Calculated properties

Within ωB97M-V//r2SCAN+rVV10, SiHCl3 adsorbed on α-cristobalite SiO2(101) with 2.4 × 10¹⁴ OSiMe3 and 2.4 × 10¹⁴ OH per cm² (adsorbed without dissociation, 0.61/nm²) (remark: not checked against measurements; one of several forms of this termination) is found to have a binding energy to the surface (negative if bound) of -0.44 eV.